Simulation summary

Mo₂CrMn₃ [R3̄m], Ni-on-Cr substitution, 1 of 4 replaced by DFT-HSE06 -> substitution energy -0.57 eV
ordered K₀.₅Na₀.₅C [Pnma], Cs-on-K substitution, 1 of 8 replaced by TM (remark: doubtful: it includes the strain energy of another functional's geometry) -> substitution energy 0.31 eV
LaZn₃In [C2/m], Mg-on-Zn substitution (4-fold site), 1 of 18 replaced by DFT-r2SCAN -> substitution energy 0.16 eV
TaW₄Mo [P2₁/m], Zr-on-Ta substitution, 1 of 4 replaced by DFT-r2SCAN -> substitution energy 0.67 eV
CaZnAl [C2/m], Au-on-Zn substitution, 1 of 12 replaced by r2SCAN+rVV10 -> substitution energy -1.06 eV
elpasolite-type K₂LiFeF₆ [Fm3̄m], O-on-F substitution, 1 of 24 replaced by r2SCAN+rVV10 -> substitution energy 2.92 eV
RuRh₅Al₆ [Immm], Sn-on-Al substitution (next to 6 Rh and 2 Ru), 1 of 12 replaced by DFT-HSE06 (remark: doubtful) -> substitution energy 2.24 eV
FeB4 [Pnnm], Al substituting for B (6-fold site), 1 in 32 by DFT-PBEsol -> substitution energy 2.60 eV
InGaZnO₄ [R3m], Sc-on-Zn substitution, 1 of 4 replaced by DFT (LDA) (remark: doubtful: it includes the strain energy of another functional's geometry) -> substitution energy -4.17 eV
Hf₂Zr₂S₃Se₅ [Pm], Ta-on-Zr substitution (next to 1 S and 5 Se), 1 of 4 replaced by HSE06+D3(BJ) (remark: doubtful: it includes the strain energy of another functional's geometry) -> substitution energy 2.18 eV
stannite Cu₂CdGeTe₄, Pb-on-Cd substitution, 1 of 5 replaced by DFT-PBEsol (remark: doubtful) -> substitution energy 0.73 eV
NaCl-type InAs, Hg-on-In substitution, 1 of 16 replaced by PET-OMAD-S (machine-learned potential) -> substitution energy 0.59 eV
rhombohedral LiNbO₃ [R3c], Pd-on-Li substitution, 1 of 14 replaced by PET-OMat-S (machine-learned potential) -> substitution energy 4.71 eV
KHBr₂ [I4/mcm], Cl-on-Br substitution, 1 of 16 replaced by r2SCAN+rVV10 -> substitution energy -0.37 eV
monoclinic AlNbO₄, Hf-on-Al substitution, 1 of 6 replaced by PET-OMat-S+D3(BJ) (machine-learned potential) -> substitution energy -1.07 eV
IrAl₃ [Pnma], Si-on-Al substitution (site 1 of 2), 1 of 24 replaced by DFT-HSE06 (remark: doubtful: it includes the strain energy of another functional's geometry) -> substitution energy 0.74 eV
MnAgIn₂Te₄ [I4̄2m], Mo-on-Mn substitution, 1 of 4 replaced by PET-OMat-S (machine-learned potential) -> substitution energy 2.22 eV
B20 NiSi [P2₁3], Cu-on-Ni substitution, 1 of 16 replaced by DFT (LDA) (remark: doubtful: it includes the strain energy of another functional's geometry) -> substitution energy 1.63 eV
HfFeZn₄ [F4̄3m], Ta-on-Hf substitution, 1 of 4 replaced by DFT-r2SCAN (remark: doubtful: the cells may be in different spin or electronic states, so their differences needn't come from the stated change) -> substitution energy -0.37 eV
YFe₂SiP [I4mm], Ni-on-Fe substitution, 1 of 10 replaced by PET-OMat-S (machine-learned potential) -> substitution energy -0.16 eV
HfMo₃Se₂Te₆ [P3m1], Br-on-Te substitution (site 6 of 6), 1 of 24 replaced by DFT-r2SCAN (remark: doubtful: it includes the strain energy of another functional's geometry) -> substitution energy -1.34 eV
KCuF₃ [Pm3̄m], Fe-on-Cu substitution, 1 of 7 replaced by DFT-HSE06 (remark: doubtful: the cells may differ in a second way, such as a distortion that only some of them made, so their differences needn't come from the stated change) -> substitution energy -10.50 eV
Cd₅HgSe₄Te₂ [Cm], As-on-Te substitution (next to 3 Cd and 1 Hg), 1 of 6 replaced by PET-MAD-S 1.6 (machine-learned potential) -> substitution energy 1.18 eV
Rb₂Sb₂SSe₃ [P1], As-on-Se substitution (site 1 of 3), 1 of 12 replaced by DFT-PBEsol -> substitution energy 1.84 eV
SnGe₃SeTe₃ [Pm], Cu-on-Sn substitution, 1 of 4 replaced by DFT-PBEsol -> substitution energy 0.88 eV
Ti₄GaC₂S [P6̄m2], Ge-on-Ga substitution, 1 of 4 replaced by DFT-HSE06 -> substitution energy -0.31 eV
BeCdSe₂ [Pmc2₁], As-on-Se substitution (site 1 of 2), 1 of 16 replaced by PET-OMAD-S (machine-learned potential) -> substitution energy 1.82 eV
ZnS [P3m1], Sn-on-S substitution (site 8 of 8), 1 of 24 replaced by DFT-PBEsol (remark: doubtful) -> substitution energy 4.38 eV
RbC₂O₂ [P1̄], Si-on-C substitution, 1 of 12 replaced by SOGGA11 (remark: doubtful: it includes the strain energy of another functional's geometry) -> substitution energy -0.12 eV
ordered InP₀.₁₂₅As₀.₈₇₅ [Pmm2], Se-on-As substitution (site 5 of 5), 1 of 14 replaced by PET-OMat-S (machine-learned potential) -> substitution energy -0.57 eV
Ta₂PdS₆ [C2/m], Fe-on-Pd substitution, 1 of 5 replaced by DFT (LDA) (remark: doubtful: it includes the strain energy of another functional's geometry) -> substitution energy 0.62 eV
Sc₃InAl₄N₈ [Cm], Ge-on-Al substitution (site 4 of 4), 1 of 8 replaced by DFT-PBEsol -> substitution energy 3.68 eV